Calculated properties

We ran GGA-PBEsol on PbFe$_{2}$SnO$_{6}$ (P4/mmm, No. 123) (at 1.5 GPa) and found that its magnetic moment per atom is 0.6 μ_B/atom.
We ran HSEsol on NbV$_{3}$Se$_{8}$ (C2/m, No. 12) and found that its magnetic moment per atom is 0.4 μ_B/atom.